We ran DFT-HSE06 on Rh$_{2}$BiO$_{5}$ in Pnma and found that its calculated band gap is 0.0 eV.
We ran DFT-r2SCAN on CaNiCuZn in R3m and found that its calculated band gap is 0.0 eV.
When K$_{3}$MgCO$_{7}$P in Pmmn is calculated with DFT-r2SCAN, the calculated band gap is 5.5 eV.
When CuBiLa$_{2}$S$_{5}$ in Pnma is calculated with DFT-HSE06, the calculated band gap is 1.7 eV.